Task: estimate the r2SCAN + spin-orbit coupling result for GdInTeSe in R3m, no. 160.
Answer: MAE per unit volume 0.088 MJ/m³ and E_MAE 0.068 meV per magnetic atom